With HSE, we obtain for N replacing O, plus added F, near the interface of an amorphous Al2O3 layer on amorphous InGaZnO4 (6.5 Å into the amorphous InGaZnO4 from interface 1) (remark: one site in one model; includes a wider rearrangement of the stack; not checked against measurements) a binding energy (positive if bound) relative to a free F atom (charge +2 before and after) of 3.76 eV.